Computed values

2H-MoS2 (P63/mmc), N on S's site next to Ta on Mo's site, 2H polytype, at the measured lattice, charge -1, Cs symmetry, local vibrational mode: the 2nd highest of 3 by r2SCAN => fractional contribution of the defect's nitrogen atom to the kinetic energy of the mode 0.91, fraction of the mode's kinetic energy on a Mo atom 2.01 Å from the defect's N atom (larger fraction of 2 such atoms) 0.03, fraction of the mode's kinetic energy on a Mo atom 2.01 Å from the defect's N atom (smaller fraction of 2 such atoms) 0.03, angle between the c axis and the displacement of the defect N atom 57 deg
zinc(II) oxide (ZnO), complex of Li in an interstitial position and a Cu dopant on a Zn site, charge +1, C1 symmetry, local vibrational mode: the highest of 2, mainly a stretch of O-Li by r2SCAN (remark: may lie within the host's longitudinal optical band) => fractional contribution of the defect's lithium atom to the kinetic energy of the mode 0.38, fraction of the mode's kinetic energy on one O atom 1.88 Å from the defect Li atom 0.34, angle between the c axis and the displacement of the defect Li atom 66 deg
4H-carborundum, complex of O in an interstitial position and a P dopant on a Si site, 4H polytype, charge -1, Cs symmetry, local vibrational mode: the 5th highest of 5, mostly of atoms other than the defect's O and P, in a phonon gap by r2SCAN => fraction of the mode's kinetic energy on a C atom 1.89 Å from the defect's P atom 0.55, fractional contribution of the defect's phosphorus atom to the kinetic energy of the mode 0.07, fraction of the mode's kinetic energy on a Si atom 1.78 Å from the defect's O atom 0.06, fraction of the mode's kinetic energy on a nearby C atom (larger contribution of 2 such atoms) 0.03, modal KE fraction (nearby C, lower value of 2) 0.02
m-zirconium oxide, complex of a Si dopant on a Zr site and a Cl dopant on an O site, charge -1, at a 3-fold site of O, C1 symmetry, local vibrational mode: the only one, mainly a stretch of O-Si by r2SCAN (remark: may lie within the host's longitudinal optical band) => fraction of the mode's kinetic energy on one O atom 1.68 Å from the defect Si atom 0.54, fractional contribution of the defect's silicon atom to the kinetic energy of the mode 0.20, mode KE fraction on one nearby O 0.08
hafnium zirconate (HfZrO4) (Pc), complex of H in an interstitial position and a La dopant on a Zr site, polar orthorhombic phase, Hf and Zr in alternate (001) planes, charge 0, C1 symmetry, local vibrational mode: the highest of 2, mainly a stretch of O-H by r2SCAN => fractional contribution of the defect's hydrogen atom to the kinetic energy of the mode 0.94, fraction of the mode's kinetic energy on one O atom 0.97 Å from the defect H atom 0.06
wurtzite beryllia (P6_3mc), complex of H in an interstitial position and an O vacancy defect, charge +1, C3v symmetry, local vibrational mode: the highest of 2, 2-fold degenerate by r2SCAN (remark: the H fills the vacancy; may lie within the host's longitudinal optical band) => fractional contribution of the defect's hydrogen atom to the kinetic energy of the mode 0.72, fraction of the mode's kinetic energy on a Be atom 1.90 Å from the defect's H atom 0.03, fraction of the mode's kinetic energy on a Be atom 1.78 Å from the defect's H atom 0.02
hexagonal lanthanum(III) oxide, complex of an O interstitial and H in an interstitial position, charge -1, at a 6-fold site of O, C2h symmetry, local vibrational mode: the 3rd highest of 5 by r2SCAN (remark: the structure may be metastable in r2SCAN) => fractional contribution of the defect's hydrogen atom to the kinetic energy of the mode 0.93, angle between the c axis and the displacement of the defect H atom 60 deg
2H-WSe2 (P63/mmc), N on Se's site next to Ta on W's site, 2H polytype, at the measured lattice, charge 0, Cs symmetry, local vibrational mode: the 2nd highest of 4 by r2SCAN => fractional contribution of the defect's nitrogen atom to the kinetic energy of the mode 0.94, fraction of the mode's kinetic energy on a Ta atom 2.01 Å from the defect's N atom 0.03, angle between the c axis and the displacement of the defect N atom 23 deg
gallium(III) nitride (GaN), complex of a B dopant on a Ga site and an As dopant on a N site, charge +2, C1 symmetry, local vibrational mode: the 8th highest of 8, mostly of atoms other than the defect's B, in a phonon gap by r2SCAN => fraction of the mode's kinetic energy on one N atom 1.55 Å from the defect B atom 0.37, fraction of the mode's kinetic energy on one As atom 2.16 Å from the defect B atom 0.13, mode KE fraction on one nearby Ga 0.06, fractional contribution of the defect's boron atom to the kinetic energy of the mode 0.06, fraction of the mode's kinetic energy on one N atom 1.54 Å from the defect B atom 0.02
germanium (Ge), complex of O in an interstitial position and a substitutional N dopant, at the measured lattice, charge 0, C1 symmetry, local vibrational mode: the 3rd highest of 4 by r2SCAN (remark: the cell may be too small) => fractional contribution of the defect's nitrogen atom to the kinetic energy of the mode 0.90, fraction of the mode's kinetic energy on a Ge atom 1.76 Å from the defect's O atom 0.05, fraction of the mode's kinetic energy on a Ge atom 1.99 Å from the defect's N atom 0.02, fraction of the mode's kinetic energy on a Ge atom 1.93 Å from the defect's N atom 0.02, angle between ⟨110⟩ and the displacement of the defect N atom 25 deg
cubic calcium difluoride, complex of H in an interstitial position and a F interstitial, charge 0, C3v symmetry, local vibrational mode: the highest of 4, mainly a stretch of F-H by r2SCAN => fractional contribution of the defect's hydrogen atom to the kinetic energy of the mode 0.94, fractional contribution of the defect's fluorine atom to the kinetic energy of the mode 0.06, angle between ⟨111⟩ and the displacement of the defect H atom 1 deg
hexagonal boron nitride, complex of a N antisite on the B site and a C dopant on a B site, at the measured lattice, charge -1, C1 symmetry, local vibrational mode: the only one, mainly a stretch of N-C by r2SCAN (remark: the structure may be metastable in r2SCAN; may lie within the host's longitudinal optical band) => fractional contribution of the defect's carbon atom to the kinetic energy of the mode 0.50, fraction of the mode's kinetic energy on one N atom 1.28 Å from the defect C atom 0.33, fraction of the mode's kinetic energy on one N atom 1.42 Å from the defect C atom 0.03, angle between the c axis and the displacement of the defect C atom 78 deg
gallium(III) arsenide (GaAs), complex of a S dopant on an As site and a Mg dopant on a Ga site, charge 0, C3v symmetry, local vibrational mode: the highest of 2, shared by the defect's Mg and S by r2SCAN => fractional contribution of the defect's magnesium atom to the kinetic energy of the mode 0.56, fractional contribution of the defect's sulfur atom to the kinetic energy of the mode 0.35, angle between ⟨111⟩ and the displacement of the defect Mg atom 0 deg
MgO (Fm-3m), B on Mg's site next to a vacancy of O, charge +2, Cs symmetry, local vibrational mode: the 3rd highest of 4, mostly of atoms other than the defect's B by r2SCAN => KE(O)/KE(mode) for O at 1.41 Å from defect B (higher ratio of 2 such atoms) 0.32, fraction of the mode's kinetic energy on an O atom 1.41 Å from the defect's B (smaller fraction of 2 such atoms) 0.32, fraction of the mode's kinetic energy on one O atom 1.40 Å from the defect B atom 0.32, fractional contribution of the defect's boron atom to the kinetic energy of the mode 0.02
dicopper oxide (Cu2O) (Pn-3m), H in an interstitial position, charge +1, Cs symmetry, local vibrational mode: the 5th highest of 6 found about its light atoms, mostly of atoms other than the defect's H, in a phonon gap by r2SCAN (remark: the structure may be metastable in r2SCAN) => fraction of the mode's kinetic energy on one O atom 0.98 Å from the defect H atom 0.63, modal KE fraction (nearby O, maximum of 3 values) 0.11, mode kinetic energy fraction on the 2nd-largest contributor of 3 nearby O atoms 0.05, fractional contribution of the defect's hydrogen atom to the kinetic energy of the mode 0.05, normalised kinetic energy distribution (KED) weight of the O atom contributing 3rd most to the mode out of 3 nearby 0.03
α-stannous oxide, complex of H in an interstitial position and an O vacancy defect, charge +1, Cs but nearly D2d symmetry, local vibrational mode: the highest of 3 by r2SCAN (remark: the H fills the vacancy) => fractional contribution of the defect's hydrogen atom to the kinetic energy of the mode 0.94, fraction of the mode's kinetic energy on one O atom 2.61 Å from the defect H atom 0.02, fraction of the mode's kinetic energy on one O atom 2.62 Å from the defect H atom 0.02, angle between the c axis and the displacement of the defect H atom 87 deg
aluminium arsenide (AlAs), complex of H in an interstitial position and a Be dopant on an Al site, charge 0, C3v symmetry, local vibrational mode: the 4th highest of 5, 2-fold degenerate, in a phonon gap by r2SCAN => fractional contribution of the defect's hydrogen atom to the kinetic energy of the mode 0.32, modal KE fraction (nearby Al, maximum of 5 values) 0.11, mode kinetic energy fraction on the 2nd-largest contributor of 5 nearby Al atoms 0.11, normalised kinetic energy distribution (KED) weight of the Al atom contributing 3rd most to the mode out of 5 nearby 0.11, mode kinetic energy fraction on the 4th-largest contributor of 5 nearby Al atoms 0.04, mode kinetic energy fraction on the 5th-largest contributor of 5 nearby Al atoms 0.03
quartz-type germanium oxide, P dopant on a Ge site, charge +1, C2 symmetry, local vibrational mode: the 8th highest of 9, in a phonon gap by r2SCAN => fraction of the mode's kinetic energy on an O atom 1.54 Å from the defect's P (largest fraction among 4 such atoms) 0.26, kinetic energy distribution (KED) fraction for the 2nd most contributing of 4 O atoms located 1.54 Å from the defect P 0.22, fractional contribution of the defect's phosphorus atom to the kinetic energy of the mode 0.12, kinetic energy distribution (KED) fraction for the 3rd most contributing of 4 O atoms located 1.54 Å from the defect P 0.10, proportion of the mode's vibrational kinetic energy localized on one O neighbor 1.54 Å from the P of the defect (4th highest of 4 such neighbors) 0.08
aluminium nitride (AlN), complex of an Y dopant on an Al site and a C dopant on a N site, charge +3, C1 symmetry, local vibrational mode: the only one, mainly a stretch of N-C by r2SCAN (remark: the structure may be metastable in r2SCAN) => fractional contribution of the defect's carbon atom to the kinetic energy of the mode 0.58, fraction of the mode's kinetic energy on one N atom 1.40 Å from the defect C atom 0.39, angle between the c axis and the displacement of the defect C atom 30 deg
cubic scandium(III) oxide, complex of a Sc vacancy defect and a N dopant on an O site, charge +4, C1 symmetry, local vibrational mode: the 4th highest of 5 found about its light atoms by r2SCAN => fractional contribution of the defect's nitrogen atom to the kinetic energy of the mode 0.64, fraction of the mode's kinetic energy on one O atom 1.28 Å from the defect N atom 0.14, fraction of the mode's kinetic energy on one O atom 1.25 Å from the defect N atom 0.11, fraction of the mode's kinetic energy on one O atom 1.23 Å from the defect N atom 0.10, angle between ⟨110⟩ and the displacement of the defect N atom 18 deg
indium(III) phosphide (InP), complex of H in an interstitial position and a N dopant on a P site, charge 0, C3v symmetry, local vibrational mode: the 4th highest of 4 by r2SCAN (remark: may lie within the host's longitudinal optical band) => fractional contribution of the defect's nitrogen atom to the kinetic energy of the mode 0.54, modal KE fraction (nearby P, maximum of 3 values) 0.12, mode kinetic energy fraction on the 2nd-largest contributor of 3 nearby P atoms 0.11, normalised kinetic energy distribution (KED) weight of the P atom contributing 3rd most to the mode out of 3 nearby 0.11, fractional contribution of the defect's hydrogen atom to the kinetic energy of the mode 0.04, angle between ⟨111⟩ and the displacement of the defect N atom 0 deg
cubic yttrium(III) oxide, complex of a Ge dopant on an Y site and an Al dopant on an Y site, charge -1, C1 symmetry, local vibrational mode: the 2nd highest of 3 found about its light atoms, mainly a stretch of O-Al by r2SCAN => fraction of the mode's kinetic energy on one O atom 1.82 Å from the defect Al atom 0.50, fractional contribution of the defect's aluminum atom to the kinetic energy of the mode 0.14, mode KE fraction on one nearby O 0.07
cubic BAs (F-43m), C on As's site next to Si on B's site, charge 0, C3v symmetry, local vibrational mode: the 2nd highest of 9, 2-fold degenerate by r2SCAN (remark: may lie within the host's longitudinal optical band) => fractional contribution of the defect's carbon atom to the kinetic energy of the mode 0.45, mode KE fraction on one B at 1.72 Å from defect C (max. of 3 values) 0.12, mode KE fraction on one B at 1.72 Å from defect C (2nd highest of 3 values) 0.12, 3rd largest fractional contribution to the mode kinetic energy among the 3 B neighbors 1.72 Å away from the C of the defect 0.12
rhombohedral lanthanum aluminum oxide (R-3c), complex of a N dopant on an O site and a N dopant on an O site, charge +1, C1 symmetry, local vibrational mode: the only one found about its light atoms, mainly a stretch of N-N by r2SCAN => mode kinetic energy fraction on one of the two defect N atoms 0.51, E_kin(atom)/E_kin(mode) for the other of the two N atoms in the defect 0.47, fraction of the mode's kinetic energy on one Al atom 1.85 Å from the defect N atom 0.02, vibration angle from the c-axis for one of the two defect N atoms 35 deg